Calculated properties

[r2SCAN+rVV10] manganese cluster (n = 2) on a bare RuAl(110) substrate, lowest form found, unreacted with the surface (remark: this method missed its lab check; the program warned about an electronic state; the slab's magnetism may be an artefact): binding energy per atom against isolated adatoms (positive if bound) = 0.12 eV, energy to detach one atom as an isolated adatom = 0.23 eV, binding energy per atom against free atoms (positive if bound) = 3.61 eV
[r2SCAN+rVV10] a 6-atom Pd cluster on bare Si(100), with buckled dimers (p(2×2)), lowest form found, unreacted with the surface (remark: this method missed its lab check; an atom lies within the surface; includes the cost of raising sunken adatoms to the surface; the intact adatom is only metastable; a larger cell may hold a lower, longer shape; rests on an intact structure that is metastable against reacting with the surface; the flat form isn't level): binding energy per atom against isolated adatoms (positive if bound) = 0.20 eV, energy to detach one atom as an isolated adatom = 0.21 eV
[rev-vdW-DF2] indium cluster (n = 6) on a bare InP(110) substrate, lowest form found, unreacted with the surface (remark: the same calculation in r2SCAN+rVV10 missed its lab check; the flat form isn't level): binding energy per atom against isolated adatoms (positive if bound) = 0.34 eV, energy to detach one atom as an isolated adatom = 0.61 eV, binding energy per atom against free atoms (positive if bound) = 2.32 eV, energy to split into adsorbed clusters of 4 and 2 atoms = 0.67 eV, energy to split into adsorbed clusters of 3 and 3 atoms = 0.74 eV
[rev-vdW-DF2] In_5 on ML 1T-HfS2, lowest form found, unreacted with the surface (remark: the same calculation in r2SCAN+rVV10 missed its lab check; a larger cell may hold a lower, longer shape): binding energy per atom against isolated adatoms (positive if bound) = -0.23 eV, energy to detach one atom as an isolated adatom = -0.40 eV, binding energy per atom against free atoms (positive if bound) = 2.11 eV